crystal	case	functional	minimum O–W separation [Å]	QTAIM (Bader) atomic charge of the O solute [e]	atomic volume of the O solute (Voronoi) [Å³]
O interstitial at the asymmetric Σ75 (3 -4 0)/(2 -11 10) grain boundary in bcc W (52.2°)	stability rank 61 (of 117 sites, from the most stable down) by ML interatomic potential, 0.66 solute atoms per nm² of area	r²SCAN	2.06	-1.29	11.6